DFT results

Crystal & Space group & Case & Method & Remark & Result \\
\hline
indium gallium zinc oxide & P2/m & tin atom occupying a gallium lattice site adjacent to a vacancy on the gallium sublattice, Ga and Zn ordered in rows, charge -1, spin 1/2, about C1 symmetry, nucleus: O with 3 In at 2.09 to 2.11 Å, 3.17 Å from the atom with the most spin & HSE06 hybrid DFT & this charge is never the stable one & principal ¹⁷O hyperfine value (smallest in size) -0.77 MHz; principal ¹⁷O hyperfine value (middle in size) -0.96 MHz; principal ¹⁷O hyperfine value (largest in size) -14.4 MHz; core-polarization part of the isotropic ¹⁷O hyperfine coupling 3.67 MHz \\
gaseous dicobalt hexacarbonyl tert-butylacetylene (CCTBA) & - & C atom (bonded to O and Co; one of 6 alike), isolated molecule & HSE06 ΔSCF on r2SCAN+rVV10 geometries & - & core-level C 1s binding energy (from the vacuum level, calibrated to one measured line) 293.52 eV; core-level C 1s binding-energy shift (relative to C bonded to 4 H in gaseous CH4) 2.68 eV \\